According to r²SCAN+rVV10, FrLuPo$_{2}$ (No. 166) has a mean net atomic charge of Fr from Bader analysis of 0.73 e, a mean net atomic charge of Lu from Bader analysis of 1.76 e and a mean net atomic charge of Po from Bader analysis of -1.25 e.
At the r²SCAN+U+rVV10 level, Mn(NH$_{3}$)$_{2}$Cl$_{2}$ (No. 12) shows a mean net atomic charge of Mn from Bader analysis of 1.47 e, a mean net atomic charge of N from Bader analysis of -1.21 e, a mean net atomic charge of H from Bader analysis of 0.42 e and a mean net atomic charge of Cl from Bader analysis of -0.78 e.
At the DFT (r2SCAN) level, ScMn$_{5}$Al$_{7}$ (No. 44) shows a mean net atomic charge of Sc from Bader analysis of 1.53 e, a mean net atomic charge of Mn from Bader analysis of -0.90 e and a mean net atomic charge of Al from Bader analysis of 0.42 e.
At the r²SCAN+rVV10 level, monoclinic C13H8AuN3S2 (C2) shows a mean net atomic charge of Au from Bader analysis of 0.77 e, a mean net atomic charge of C from Bader analysis of 0.14 e, a mean net atomic charge of N from Bader analysis of -1.32 e, a mean net atomic charge of H from Bader analysis of 0.10 e and a mean net atomic charge of S from Bader analysis of 0.29 e.
According to DFT (r2SCAN), Sc$_{3}$Ag$_{2}$ (No. 123) has a mean net atomic charge of Sc from Bader analysis of 1.15 e and a mean net atomic charge of Ag from Bader analysis of -1.62 e.
At the DFT (r2SCAN) level, BaPt$_{3}$Ge$_{2}$ (No. 12) shows a mean net atomic charge of Ba from Bader analysis of 1.28 e, a mean net atomic charge of Pt from Bader analysis of -0.67 e and a mean net atomic charge of Ge from Bader analysis of 0.37 e.
At the r²SCAN+U level, TlAgCu$_{2}$F$_{8}$ (No. 97) shows a mean net atomic charge of Tl from Bader analysis of 2.00 e, a mean net atomic charge of Ag from Bader analysis of 0.85 e, a mean net atomic charge of Cu from Bader analysis of 1.42 e and a mean net atomic charge of F from Bader analysis of -0.71 e.
According to DFT (r2SCAN), Ru$_{2}$AlSi (No. 123) has a mean net atomic charge of Ru from Bader analysis of -1.41 e, a mean net atomic charge of Al from Bader analysis of 2.21 e and a mean net atomic charge of Si from Bader analysis of 0.60 e.
At the DFT (r2SCAN) level, ScIn2 (Pnma) shows a mean net atomic charge of Sc from Bader analysis of 1.37 e and a mean net atomic charge of In from Bader analysis of -0.68 e.
At the DFT (r2SCAN) level, UWB$_{4}$ (No. 65) shows a mean net atomic charge of U from Bader analysis of 1.62 e, a mean net atomic charge of W from Bader analysis of 0.79 e and a mean net atomic charge of B from Bader analysis of -0.60 e.
According to r²SCAN+rVV10, BSe$_{2}$ (No. 14) has a mean net atomic charge of B from Bader analysis of 1.06 e and a mean net atomic charge of Se from Bader analysis of -0.53 e.
At the DFT (r2SCAN) level, Sr$_{2}$AgZn$_{6}$Al (No. 12) shows a mean net atomic charge of Sr from Bader analysis of 1.38 e, a mean net atomic charge of Ag from Bader analysis of -0.61 e, a mean net atomic charge of Zn from Bader analysis of -0.44 e and a mean net atomic charge of Al from Bader analysis of 0.47 e.
At the DFT (r2SCAN) level, NiRu2 (Cmcm) shows a mean net atomic charge of Ni from Bader analysis of 0.00 e and a mean net atomic charge of Ru from Bader analysis of 0.00 e.
According to r²SCAN+rVV10, YSbTe (No. 129) has a mean net atomic charge of Y from Bader analysis of 1.78 e, a mean net atomic charge of Sb from Bader analysis of -0.56 e and a mean net atomic charge of Te from Bader analysis of -1.22 e.
At the r²SCAN+U level, CoO$_{2}$ (No. 60) shows a mean net atomic charge of Co from Bader analysis of 1.62 e and a mean net atomic charge of O from Bader analysis of -0.81 e.
According to DFT (r2SCAN), CrZnAl$_{2}$ (No. 119) has a mean net atomic charge of Cr from Bader analysis of 0.00 e, a mean net atomic charge of Zn from Bader analysis of -0.81 e and a mean net atomic charge of Al from Bader analysis of 0.40 e.